silanol-terminated SiO$_{2}$ (α-cristobalite, (101) face) with 4.9 single ≡Si–OH sites per nm², C atom (in C16H36MgN4; bonded to 3 H and C; C-C 1.52 Å; one of 8 alike) of reacted bis(N,N'-diisopropylacetamidinato)magnesium (turned into C16H36MgN4 (with H2 from the slab, on O)), adsorbed at a surface density of 0.61 × 10¹⁴ per cm² by PBEsol ΔSCF on r²SCAN+rVV10 geometries (remark: its lab check passed, but had no case like this; other products may be lower) => core-level C 1s binding energy (from the vacuum level of the adsorbate-free surface, calibrated to one measured line) 290.49 eV
Ru(0001) with 1 ML of H in fcc sites, C atom (in C7H20NSi, which has no bond to the surface; bonded to 3 H and Si; C-Si 1.87 Å) of reacted SiMe3(NEt2) (turned into C7H20NSi (with H from the slab, with no bond to the surface)), adsorbed at a surface density of 0.99 × 10¹⁴ per cm² by r²SCAN ΔSCF on r²SCAN+rVV10 geometries (remark: its lab check passed, but had no case like this; other products may be lower; a charge-transfer final state, so the main line may lie higher) => core-level C 1s binding energy (from the Fermi level, calibrated to one measured line) 286.28 eV
hydroxylated monoclinic HfO$_{2}$ ($\bar{1}$11) facet with 2.3 terminal OH and 2.3 μ-OH groups per nm², C atom (bonded to 2 F and 2 C; one of 4 alike) of intact adsorbed octafluorocyclobutane, adsorbed at a surface density of 0.76 × 10¹⁴ per cm² by PBEsol ΔSCF on r²SCAN+rVV10 geometries (remark: its lab check passed, but had no case like this) => core-level C 1s binding energy (from the vacuum level of the adsorbate-free surface, calibrated to one measured line) 296.44 eV